First-principles data

crystal & functional & Mo-O separation at the saddle point for the dissociating bond [Å] & ν‡ (magnitude of the imaginary frequency, fixed slab) [cm-1] & transition-state net Bader charge of the adsorbate [e] & ΔZPE‡ (forward) [eV] \\
\hline
*MoOCl2 → *MoCl2 + *O over Mo(321) & rev-vdW-DF2 & 3.00 & 132 & -1.78 & -0.02 \\